{"formula": "0°-aligned H-MoTe2 homobilayer with the top layer's anions over the bottom layer's cations (AbA BcB)", "case": "strain: +4% biaxial, stacking order: bottom → top, anions: uppercase", "xc": "rev-vdW-DF2 with spin-orbit coupling", "remark": "not checked against measurements", "energy separation of the two uppermost valence bands at the K point [meV]": 91, "electrostatic potential offset Δφ of the upper layer relative to the lower (averaged over atomic positions) [mV]": -74.9}
{"formula": "0°-aligned WSe2/WSe2 bilayer (bottom layer AbA, top layer BcB)", "case": "P_⊥ = 2 GPa, sites bottom → top, anions uppercase", "xc": "HSE06 on r2SCAN+rVV10 geometries", "remark": "not checked against measurements", "energy separation of the two uppermost valence bands at the K point [meV]": 84, "electrostatic potential offset Δφ of the upper layer relative to the lower (averaged over atomic positions) [mV]": -69.0}